First-principles data

| compound | space group | experimental value | method | result |
|---|---|---|---|---|
| CdBiRbTe3 | Cmcm | - | hybrid DFT (HSE06) | calculated least direct gap 1.49 eV |
| Zr3I5Cl | P21/m | - | hybrid DFT (HSE06) | calculated least direct gap 0.44 eV |
| MgCdS2 | Pmc21 | - | HSEsol | calculated least direct gap 3.21 eV; density 3.56 g/cm³; energy above competing phases 27 meV/atom |
| PbCO3 | P21/m | PbCO3 (Pnma): band gap = 4.4 eV | hybrid DFT (HSE06) | calculated least direct gap 5.43 eV |
| ordered Cs0.5Rb0.5SrF3 | R32 | - | hybrid DFT (HSE06) | calculated least direct gap 8.34 eV |
| BaLu2PdO5 | P4/mbm | - | hybrid DFT (HSE06) | calculated least direct gap 3.89 eV |
| Ag2Cs2F9 | C2/m | - | DFT (r2SCAN) | calculated least direct gap 1.04 eV |
| Na2Si2O5 | C2 | Na2Si2O5 (low-temperature form, P21/c): density = 2.57 g/cm³ | hybrid DFT (HSE06) | calculated least direct gap 5.83 eV; density 2.34 g/cm³; energy above competing phases 56 meV/atom |
| Mg5Li2B4N8 | I222 | - | hybrid DFT (HSE06) | calculated least direct gap 3.98 eV |
| Tl2MgF4 | I4/mmm | - | hybrid DFT (HSE06) | calculated least direct gap 4.81 eV; density 7.03 g/cm³; energy above competing phases -10 meV/atom |
| TaAgFr2S4 | C2 | - | hybrid DFT (HSE06) | calculated least direct gap 3.53 eV |
| Ni2HgCs2S4 | Fmmm | - | hybrid DFT (HSE06) | calculated least direct gap 2.05 eV |